Q: What does PBE+D3(BJ) give for a two-dimensional (2D) nanosheet of hexagonal HfTe2 (P63mc) (1 ML)?
A: The density of states within about 0.2 eV of the Fermi level is 0.290 states/eV per atom.

Q: What does DFT (LDA) give for the (110) facet of tetragonal RuIr (P4/mmm) (5.7 Å thick film)?
A: The density of states within about 0.2 eV of the Fermi level is 1.423 states/eV per atom.

Q: What does PBE+D3(BJ) give for the (11-20) facet of rhombohedral Al2NP (R-3m) (7.8 Å thick film)?
A: The density of states within about 0.2 eV of the Fermi level is 0.261 states/eV per atom.

Task: estimate the DFT-PBEsol result for the (100) facet of tetragonal CaFe2PAs (I4mm) (7.7 Å thick film).
Answer: density of states within about 0.2 eV of the Fermi level 0.816 states/eV per atom, spin polarisation near the Fermi level -18.32 % and largest spin moment on one atom 1.415 μB

Task: estimate the PBE+D3(BJ) result for the (110) facet of cubic LiCd (Fd-3m) (9.2 Å thick film).
Answer: density of states within about 0.2 eV of the Fermi level 0.332 states/eV per atom

Task: estimate the DFT-PBEsol result for the (001) surface of rock-salt HfC (Fm-3m) (11.6 Å film).
Answer: density of states within about 0.2 eV of the Fermi level 0.150 states/eV per atom

Task: estimate the DFT-PBEsol result for a thin (010)-oriented layer of CoNiSi2 (~12 Å thick, indexed on the ordered crystal's axes, outermost Co replaced by Ru).
Answer: density of states within about 0.2 eV of the Fermi level 0.364 states/eV per atom

Q: What does optB88-vdW give for the (001) facet of C54 TiGe2 (Fddd) (11.0 Å thick film)?
A: The density of states within about 0.2 eV of the Fermi level is 0.775 states/eV per atom.

Q: What does DFT-r2SCAN give for cubic LiLu2Pt (Fm-3m)?
A: The density of states within about 0.2 eV of the Fermi level is 0.701 states/eV per atom and the mean Fermi velocity is 3.173 10⁵ m/s.

Task: estimate the DFT-r2SCAN result for the (100) surface of D022 VNi3 (I4/mmm) (3.5 Å film).
Answer: density of states within about 0.2 eV of the Fermi level 1.452 states/eV per atom

Q: What does rev-vdW-DF2 give for a sheet of FeSe (P4/nmm) (4 layers) (remark: doubtful)?
A: The density of states within about 0.2 eV of the Fermi level is 0.738 states/eV per atom.

Task: estimate the DFT-PBE result for the (100) facet of tetragonal SrNi2Ge2 (I4/mmm) (8.3 Å thick film).
Answer: density of states within about 0.2 eV of the Fermi level 0.554 states/eV per atom